r2SCAN gives Mo substituting for V in A15 V3Pt (Pm-3n) (1 in 24) an a-axis lattice constant of 4.793 Å, a mean dopant-site bond length (CN = 14) of 2.803 Å and a relative change in mean atomic volume of 0.600 %.
r2SCAN predicts that a Ge dopant on a Si site (GeSi) (5-fold site) in lanthanum gold copper silicide (La2AuCu4Si3) (C222) (1 in 9) has an a-axis lattice constant of 5.966 Å, a b-axis lattice constant of 5.994 Å, a c-axis lattice parameter of 9.930 Å, a mean dopant-site bond length (CN = 5) of 2.516 Å and a relative change in mean atomic volume of 0.501 %.
r2SCAN predicts that a Sn dopant on a P site (SnP) (site 1 of 4) in Ga4 Hg1 P4 Se1 (Cm) (1 in 12) has an a-axis lattice constant of 6.808 Å, a b-axis lattice constant of 3.932 Å, a c-axis lattice parameter of 16.74 Å, a mean dopant-site bond length (CN = 4) of 2.589 Å and a relative change in mean atomic volume of 2.435 %.
r2SCAN gives Al3 As4 Ga5 Sb4 (Cm) an a-axis lattice constant of 27.40 Å, a b-axis lattice constant of 4.184 Å, a c-axis lattice parameter of 7.240 Å and a conventional unit-cell parameter β of 95.00 °.
r2SCAN gives Sn substituting for Zn in ZnGeO3 (Pnma) (1 in 8) an a-axis lattice constant of 5.139 Å, a b-axis lattice constant of 7.359 Å, a c-axis lattice parameter of 5.054 Å, a mean dopant-site bond length (CN = 4) of 2.302 Å and a relative change in mean atomic volume of 3.190 %.
PBEsol gives tungsten iridium oxide (WIrO4) (Cmmm) an a-axis lattice constant of 6.539 Å, a b-axis lattice constant of 6.684 Å and a c-axis lattice parameter of 3.018 Å.
r2SCAN gives the Mg-Pd-Cu compound Mg6Pd2Cu (P-3m1) an a-axis lattice constant of 4.586 Å and a c-axis lattice parameter of 8.594 Å.
r2SCAN gives Sc4Ir2In (C2/m) an a-axis lattice constant of 8.093 Å, a b-axis lattice constant of 4.670 Å, a c-axis lattice parameter of 7.893 Å, a crystallographic density Dx of 8.045 g cm⁻³, an avg. NN distance rNN of 2.739 Å and an average bond length from In to its 14 closest atoms of 3.073 Å.